Calculated properties

r2SCAN+rVV10 gives rhombohedral MnTa3Te8 [R3m] a mean Bader basin volume V_Bader of Mn of 12.4 Å3, a mean Bader basin volume V_Bader of Ta of 16.3 Å3 and a mean Bader basin volume V_Bader of Te of 33.2 Å3. r2SCAN gives orthorhombic potassium metaarsenate [Pbcn] a mean Bader basin volume V_Bader of K of 18.8 Å3, a mean Bader basin volume V_Bader of As of 8.4 Å3 and a mean Bader basin volume V_Bader of O of 17.4 Å3. r2SCAN gives trigonal Gd2Pd3PtSn2 [P3m1] a mean Bader basin volume V_Bader of Gd of 17.0 Å3, a mean Bader basin volume V_Bader of Pd of 20.9 Å3, a mean Bader basin volume V_Bader of Pt of 24.2 Å3 and a mean Bader basin volume V_Bader of Sn of 21.5 Å3. r2SCAN predicts that monoclinic BaAgMgF7 [P2_1/c] has a mean Bader basin volume V_Bader of Ag of 12.3 Å3, a mean Bader basin volume V_Bader of Ba of 23.6 Å3, a mean Bader basin volume V_Bader of Mg of 4.5 Å3 and a mean Bader basin volume V_Bader of F of 13.7 Å3. r2SCAN gives tetragonal EuNi2Si2N [I4/mmm] a mean Bader basin volume V_Bader of Eu of 17.6 Å3, a mean Bader basin volume V_Bader of Ni of 14.4 Å3, a mean Bader basin volume V_Bader of Si of 11.6 Å3 and a mean Bader basin volume V_Bader of N of 14.7 Å3. r2SCAN+rVV10 predicts that triclinic TlSbSeS [P-1] has a mean Bader basin volume V_Bader of Tl of 29.1 Å3, a mean Bader basin volume V_Bader of Sb of 24.9 Å3, a mean Bader basin volume V_Bader of Se of 31.0 Å3 and a mean Bader basin volume V_Bader of S of 27.8 Å3. r2SCAN+rVV10 predicts that monoclinic RuAgSb6 [C2/m] has a mean Bader basin volume V_Bader of Ru of 19.8 Å3, a mean Bader basin volume V_Bader of Ag of 20.8 Å3 and a mean Bader basin volume V_Bader of Sb of 28.3 Å3. r2SCAN predicts that YOsPO [P4/nmm] has a mean Bader basin volume V_Bader of Y of 13.3 Å3, a mean Bader basin volume V_Bader of Os of 18.4 Å3, a mean Bader basin volume V_Bader of P of 17.9 Å3 and a mean Bader basin volume V_Bader of O of 13.1 Å3. r2SCAN gives orthorhombic CaZnH4 [Cmcm] a mean Bader basin volume V_Bader of Ca of 13.9 Å3, a mean Bader basin volume V_Bader of Zn of 15.7 Å3 and a mean Bader basin volume V_Bader of H of 10.7 Å3. r2SCAN predicts that cubic Na6Au7Cd16 [Fm-3m] has a mean Bader basin volume V_Bader of Na of 10.6 Å3, a mean Bader basin volume V_Bader of Au of 27.2 Å3 and a mean Bader basin volume V_Bader of Cd of 23.8 Å3. r2SCAN predicts that monoclinic CaY2IrO6 [P2_1/c] has a mean Bader basin volume V_Bader of Y of 12.7 Å3, a mean Bader basin volume V_Bader of Ca of 10.7 Å3, a mean Bader basin volume V_Bader of Ir of 12.2 Å3 and a mean Bader basin volume V_Bader of O of 13.0 Å3. r2SCAN gives Na3IrF6 [P21/c] a mean Bader basin volume V_Bader of Na of 8.1 Å3, a mean Bader basin volume V_Bader of Ir of 14.0 Å3 and a mean Bader basin volume V_Bader of F of 14.7 Å3.